In4Bi2SeS (F222) | r2SCAN+rVV10 (remark: doubtful: it includes the strain energy of another functional's geometry) | energy of mixing from In2BiSe and In2BiS in the I41/amd structure 1.896 meV/atom
In8Bi4SeS3 (C222) | PET-OMat-S (machine-learned potential) (remark: doubtful: the cell and its end members may not have kept one structure) | energy of mixing from In2BiSe and In2BiS in the I41/amd structure 1.458 meV/atom